DFT results

crystal & system & functional & remark & Arrhenius activation energy of the reaction from the adsorbed state (250 °C) [eV] & log10 of the rate constant of the reaction from the adsorbed state in s⁻¹ (250 °C) & log10 of the reverse rate constant in s⁻¹ (250 °C) & log10 of the reaction probability per collision (250 °C) \\
\hline
bare (110) face of tungsten & reaction SiH3(NiPr2) → SiH2(NiPr2)* + H* (SiH3(NiPr2) = (diisopropylamino)silane) at a full inhibitor layer of butanethiol (bound by BuSH → C4H9S* + ½ H2; 6.1 per nm²), less one molecule per cell,, 1.48 nm² supercell, gas pressure 10 Pa & transition-state theory on optB88-vdW//r2SCAN+rVV10 & not checked against measurements; from a constrained structure, not a true saddle; the reference layer relaxed to a lower form; the top may be a constrained point on the way into the layer; with estimated vibrations & 1.17 & 0.8 & 8.9 & -11.3 \\
bare (111) face of copper & reaction RuO4 → RuO4* (between the inhibitors) at a full inhibitor layer of butyltrihydroxysilane (bound by Si(nBu)(OH)3 → SiC4H11O3* + ½ H2; 5.4 per nm²), less one molecule per cell,, 1.48 nm² supercell, gas pressure 10 Pa & transition-state theory on optB88-vdW//r2SCAN+rVV10 & not checked against measurements; from a constrained structure, not a true saddle; the inhibitors move aside, over an unknown barrier; the reference layer relaxed to a lower form; the top may be a constrained point on the way into the layer; with estimated vibrations & 0.78 & 4.3 & 2.3 & -4.9 \\